According to ωB97M-V//ωB97X-D3(BJ), the gas-phase dissociation Ta(OH)3⁺ → Ta(OH)2⁺ + OH (remark: not checked against measurements; a ground state's spin is unsure) has an energy change on dissociation at 0 K of 5.97 eV.
According to ωB97M-V//ωB97X-D3(BJ), gas-phase cleavage of the parent ion InF₂(OH)⁺ into the fragment ion InF(OH)⁺ and atomic F (remark: not checked against measurements) has an energy change on dissociation at 0 K of 1.62 eV.
According to ωB97M-V//ωB97X-D3(BJ), IrCl⁺ formation via neutral loss of OH from IrCl(OH)⁺ in the gas phase (remark: not checked against measurements; a ground state's spin is unsure; spin-contaminated) has an energy change on dissociation at 0 K of 3.30 eV.
At the ωB97M-V//ωB97X-D3(BJ) level, the reaction GeCl₃(NSi₂H₆)⁺(g) → GeCl₂(NSi₂H₆)(g) + Cl⁺(g) (remark: not checked against measurements) shows an energy change on dissociation at 0 K of 7.42 eV.
According to ωB97M-V//ωB97X-D3(BJ), bond cleavage in isolated HfCl₄(OH₂)⁻ giving HfCl₄⁻ + H₂O (remark: not checked against measurements) has an energy change on dissociation at 0 K of 0.43 eV.
At the ωB97M-V//ωB97X-D3(BJ) level, the reaction BO(OH)⁺(g) → B(OH)(g) + O⁺(g) (remark: not checked against measurements) shows an energy change on dissociation at 0 K of 9.57 eV.
At the ωB97M-V//ωB97X-D3(BJ) level, the gas-phase reaction TiOBr⁻ → TiBr⁻ + O (remark: not checked against measurements) shows an energy change on dissociation at 0 K of 7.15 eV.
According to ωB97M-V//ωB97X-D3(BJ), the gas-phase dissociation PhNHMe⁺ → C7H8N⁺ (SMILES C[N]c1ccccc1) + H (parent molecule: N-methylaniline) (remark: not checked against measurements) has an energy change on dissociation at 0 K of 4.07 eV.
According to ωB97M-V//ωB97X-D3(BJ), gas-phase cleavage of the parent ion SiHCl₂⁺ into the fragment ion SiHCl⁺ and atomic Cl (remark: not checked against measurements) has an energy change on dissociation at 0 K of 4.69 eV.
At the ωB97M-V//ωB97X-D3(BJ) level, the gas-phase dissociation PO(OMe)⁻ → PO⁻ + OCH3 (remark: not checked against measurements) shows an energy change on dissociation at 0 K of 3.47 eV.
At the ωB97M-V//ωB97X-D3(BJ) level, the gas-phase dissociation Si(CH2Ph)(OMe)3⁺ → Si(CH2Ph)(OMe)2 + OCH3⁺ (rearranged) (remark: not checked against measurements) shows an energy change on dissociation at 0 K of 4.47 eV.
At the ωB97M-V//ωB97X-D3(BJ) level, the gas-phase dissociation TiF4(SMe2)⁺ (in loosely held pieces) → TiF3(SMe2)⁺ + F (remark: not checked against measurements) shows an energy change on dissociation at 0 K of 3.54 eV.